With PET-OMat-S (machine-learned potential), we obtain for a neutral carbon monovacancy (next to 6 Zr) in Hf<sub>2</sub>Zr<sub>3</sub>C<sub>2</sub>N<sub>3</sub> in Cm (30-atom cell, μ<sub>i</sub> = μ<sub>i</sub>(pure element)) a formation enthalpy of 1.59 eV.
Calculations on a (1 1 0)-oriented Cu<sub>2</sub>O<sub>3</sub> surface in Fdd2 (7.5-Å-thick slab) with DFT (PBEsol) yield a surface energy of 0.89 J/m2.